Calculated properties

| Compound | System | Functional | Remark | log10(k/s⁻¹) from the adsorbed state at 250 °C |
|---|---|---|---|---|
| amorphous SiO2 with 4.1 OH per nm² | reaction [C11H19O2]* + Ru(EtCp)2 → EtCp* + [C11H19O2]Ru(EtCp) (Ru(EtCp)2 = bis(ethylcyclopentadienyl)ruthenium) at a full inhibitor layer of 2,2,6,6-tetramethyl-3,5-heptanedione (enol) (bound by Hthd + OH* → C11H19O2* + H2O; 1.4 per nm²), 1.45 nm² cell, gas at 10 Pa | transition-state theory on optB88-vdW//r²SCAN+rVV10 | not checked against measurements; a structure isn't fully relaxed; from a constrained structure, not a true saddle; one patch of a glass that a learned potential made; the reference layer relaxed to a lower form; the slab has a lower form; with estimated vibrations | -65.8 |